the aqueous equilibrium [Fe(C2H5NO2)(OH)(H2O)4]²⁺ + C2H4NO2⁻ ⇌ [Fe(C2H4NO2)2(H2O)2]⁺ + 3 H2O, ligand, in any protonation state: glycinate
functional: PBE0-D3(BJ)/SMD//B3LYP-D4 with no outer waters
remark: the same calculation in ωB97M-V/SMD missed its lab check; the method's mean absolute error on like measurements is 8.8 log units
log10 K_assoc at T = 25 °C: 17.3

Ru(0001) under a methylated silica monolayer that faces it with 4 methyl groups per Si8O12 cell, a model of a low-k dielectric
functional: r2SCAN+rVV10
remark: an idealized interface
minimum interatomic distance between Ru and C: 3.26 Å
minimum interatomic distance between Ru and H: 2.53 Å
minimum interatomic distance between Ru and O: 5.00 Å
minimum interatomic distance between Ru and Si: 4.94 Å
work function including the monolayer's own dipole: 4.14 eV
Bader charge of the monolayer per cell: -0.09 e